Calculated properties

Within WC, Cu4NiPt3 (space group Amm2, orthorhombic) is found to have a density of states within about 0.4 eV of the Fermi energy of 0.975 states/eV per atom, an electron spin polarization in an energy window around E_F of -13.76 % and a maximum local spin moment of 0.295 μ_B.